Computed values

tetragonal Au4KLaO8 (space group #82) (+2% biaxial strain in the (001) plane, other dimensions held) was studied in DFT-PBEsol, where its average distance from each atom to its closest neighbor equals 2.102 angstrom, its d_min(O–first shell) equals 2.009 angstrom and its longest O bond length in the first coordination shell equals 2.021 angstrom.
Within PET-OMAD-S+D3(BJ) (machine-learned potential), LiAlH4 (space group I41/a) (+2% uniaxial strain along [001]) is found to have a total energy per atom referenced to zero strain of 0.497 meV per atom and a uniaxial stress (+ tensile, − compressive) of 0.995 GPa.
Within PET-OMAD-S (machine-learned potential), YPb2TaO6 (space group Amm2) (+4.5% uniaxial strain along [010], other dimensions held) is found to have a lowest optical phonon frequency at Γ (imaginary shown as negative) of 39.74 cm⁻¹.
Within DFT-r2SCAN, InBAsSb (space group Pmm2) (at 1.5 GPa) is found to have an a of 3.471 angstrom, a length of lattice vector b of 4.078 angstrom, a cell parameter along the c axis of 6.310 angstrom, a ρ of 5.993 g/cm³, an average distance from each atom to its closest neighbor of 2.286 angstrom and a d_min(In–first shell) of 2.622 angstrom.
Within WC, tetragonal HfN2Ti (space group #123) (at 2.5 GPa) is found to have a N(E) within ~0.2 eV of E_F of 0.388 states/eV per atom and a mean Fermi velocity ⟨v_F⟩ of 7.731 10⁵ m/s.
Within DFT-PBE, orthorhombic Ba2InNbO6 (space group #38) is found to have a mean atomic volume of 15.2 Å³/atom.
hexagonal Fe2Ge (space group #194) was studied in DFT-PBEsol, where its N(E) within ~0.2 eV of E_F equals 0.964 states/eV per atom, its spin polarization near E_F equals -38.53 % and its highest spin moment of any atom equals 2.246 μB.
Within DFT-PBEsol, ZnIn (space group C2/m) is found to have a N(E) within ~0.2 eV of E_F of 0.344 states/eV per atom, a modulus of rigidity (Hill average) of 17.91 GPa, an isotropic Young's modulus in the Voigt–Reuss–Hill (VRH) scheme of 48.49 GPa, an orientationally averaged unscreened plasma frequency of 10.05 eV, a bulk resistivity × MFP, directional mean of 7.352 10⁻¹⁶ Ω m² and a ν_H of 0.354.
Within DFT (LDA), trigonal Ge2PtZn (space group #164) is found to have a formation energy from the elements of -0.21 eV/atom.
Within DFT-PBEsol, hexagonal BNi (space group #194) (+3% biaxial strain in the (0001) plane, other dimensions held) is found to have a N(E) within ~0.2 eV of E_F of 0.579 states/eV per atom, a mean Fermi velocity ⟨v_F⟩ of 3.683 10⁵ m/s, a total energy per atom referenced to zero strain of 23.05 meV per atom and an avg. in-plane stress (+ = tension) of 13.86 GPa.
A sheet of LuTaS2Se2 was studied in RPBE (remark: doubtful), where its CBM depth below vacuum equals 5.61 eV.
Within MACE-MPA-0 (machine-learned potential), tetragonal AlI2Pd3Y2 (space group #119) (remark: doubtful: it includes the strain energy of another functional's geometry) is found to have a formation energy from the elements of -0.90 eV/atom.